{"compound": "ScInPbCl₆", "space_group": "No. 149", "system": "ε_[0001] = +1.5%, uniaxial", "method": "HSE06", "lattice parameter a [Å]": 7.106, "length of lattice vector c [Å]": 6.867, "ρ [g/cc]": 3.206, "average distance from each atom to its closest neighbor [Å]": 2.633, "minimum distance from Sc to its nearest neighbors [Å]": 2.506, "largest Sc–ligand distance in the first coordination shell [Å]": 2.506}
{"compound": "PdNiSn", "space_group": "No. 129", "method": "PBEsol+DMFT", "maximum dynamically screened moment of a d shell in the paramagnetic state [Bohr magnetons]": 0.014, "max. d-shell μ_inst [Bohr magnetons]": 0.957, "QP mass enhancement": 1.150}
{"compound": "Fr₂NiF₆", "space_group": "No. 225", "method": "PBEsol", "median ħω of optical transitions [eV]": 9.639}
{"compound": "ordered Mg₀.₁₂₅Hg₀.₈₇₅Te", "space_group": "No. 121", "method": "PBEsol", "enthalpy of formation [eV per atom]": -0.22}